Calculated properties

crystal	symmetry	case	theory	distance from Cl to its nearest atom (in the bulk, charge +1) [Å]	Löwdin charge of Cl (in the bulk, charge +1) [e]
Si	Fd-3m	interstitial Cl at the perfect screw dislocation, Burgers vector 1/2⟨110⟩, line along ⟨110⟩, core structure: glide set, reconstructed with a double period, one defect per 15.4 Å of line	r2SCAN	2.14	0.00